DFT results

- orthorhombic Sc2SbS (Pnma), (0 0 1) surface plane, thickness t = 6.5 Å: PBEsol electronic DOS in a window of about ±0.2 eV centered on the Fermi energy 1.137 states/eV per atom
- orthorhombic Pd4Ge (Cmmm): mBEEF electronic DOS in a window of about ±0.2 eV centered on the Fermi energy 0.433 states/eV per atom
- YAsO (Imm2), (100) surface, 9.8 Å film: SG4 (remark: doubtful: the cell's symmetry or starting geometry may have kept it from a lower structure) electronic DOS in a window of about ±0.2 eV centered on the Fermi energy 0.396 states/eV per atom
- YNi2Zn (Pmma): HSE06 electronic DOS in a window of about ±0.2 eV centered on the Fermi energy 0.512 states/eV per atom
- tetragonal Au3Mn (I4/mmm), (1 0 0) surface plane, thickness t = 6.0 Å: HSE06 electronic DOS in a window of about ±0.2 eV centered on the Fermi energy 0.332 states/eV per atom, largest atomic spin magnetic moment 4.635 μ_B
- monoclinic Ag5Pt6 (C2/m), (1 0 0) surface plane, thickness t = 7.4 Å: vdW-DF-C09 electronic DOS in a window of about ±0.2 eV centered on the Fermi energy 0.981 states/eV per atom
- Ti2VGe2 (P4/mbm), (101) surface, 10.8 Å film: rev-vdW-DF2 electronic DOS in a window of about ±0.2 eV centered on the Fermi energy 0.769 states/eV per atom
- super-Cmcm indium antimonide, (1 1 0) surface plane, thickness t = 8.7 Å: LDA (remark: doubtful: the cells may differ in a second way, such as a distortion that only some of them made, so their differences needn't come from the stated change) electronic DOS in a window of about ±0.2 eV centered on the Fermi energy 0.385 states/eV per atom
- orthorhombic Al3Pt (Pnma), (1 0 0) surface plane, thickness t = 3.4 Å: LDA electronic DOS in a window of about ±0.2 eV centered on the Fermi energy 0.456 states/eV per atom
- monoclinic AlCuAg (P21/m): PBEsol electronic DOS in a window of about ±0.2 eV centered on the Fermi energy 0.277 states/eV per atom
- tetragonal Ir5Cr (P4/mmm), (1 1 0) surface plane, thickness t = 5.7 Å: r2SCAN electronic DOS in a window of about ±0.2 eV centered on the Fermi energy 1.183 states/eV per atom, degree of spin polarisation around E_F 6.60 %, largest atomic spin magnetic moment 3.314 μ_B
- Mg3Ir2PtIn3 (P-62m), (10-10) surface, 19.7 Å film: HSE06 electronic DOS in a window of about ±0.2 eV centered on the Fermi energy 0.327 states/eV per atom
- rhombohedral Al4Pt2Ru (R-3m): r2SCAN+rVV10 electronic DOS in a window of about ±0.2 eV centered on the Fermi energy 0.254 states/eV per atom
- Ni3Sn-type AlLa3 (P63/mmc): WC electronic DOS in a window of about ±0.2 eV centered on the Fermi energy 1.164 states/eV per atom
- orthorhombic Al4PtCa (Cmcm), (1 1 0) surface plane, thickness t = 12.1 Å: PBEsol electronic DOS in a window of about ±0.2 eV centered on the Fermi energy 0.388 states/eV per atom
- ScAgGa, (100) film, about 9 Å thick ({11-20} on the underlying hexagonal axes): r2SCAN electronic DOS in a window of about ±0.2 eV centered on the Fermi energy 0.662 states/eV per atom
- tetragonal Ti2Hf3N5 (I4/mmm), (1 1 0) surface plane, thickness t = 8.8 Å: PBEsol (remark: doubtful) electronic DOS in a window of about ±0.2 eV centered on the Fermi energy 0.454 states/eV per atom
- Au5La4Ca, (110)-oriented slab, film thickness ~10 Å, {110}-oriented with respect to the parent cubic axes, Y in place of the outermost Ca: PBEsol electronic DOS in a window of about ±0.2 eV centered on the Fermi energy 0.879 states/eV per atom
- orthorhombic CuPd2Ca2 (Immm): HISS electronic DOS in a window of about ±0.2 eV centered on the Fermi energy 0.251 states/eV per atom
- rhombohedral Cu2Ni2Ru (R-3m), (11-20) surface plane, thickness t = 8.9 Å: HSE06 electronic DOS in a window of about ±0.2 eV centered on the Fermi energy 0.491 states/eV per atom
- MoW2Nb, (010)-oriented slab, thickness ≈ 9 Å, indices referred to the ordered cell: PBEsol electronic DOS in a window of about ±0.2 eV centered on the Fermi energy 0.699 states/eV per atom
- tetragonal ZnCoSrP (P4/nmm), (1 0 1) surface plane, thickness t = 3.5 Å: PBEsol (remark: doubtful) electronic DOS in a window of about ±0.2 eV centered on the Fermi energy 0.962 states/eV per atom
- W7Ag (Cmmm), (010) surface, 4.4 Å film: r2SCAN electronic DOS in a window of about ±0.2 eV centered on the Fermi energy 0.774 states/eV per atom
- CoNiCu3Al5 (P4mm), (110) surface, 8.2 Å film: LDA electronic DOS in a window of about ±0.2 eV centered on the Fermi energy 0.428 states/eV per atom, largest atomic spin magnetic moment 0.000 μ_B